Q: What does GGA-PBEsol give for hcp Co (-2% uniaxial strain along [1-100])?
A: The average transverse strain is 0.607 %.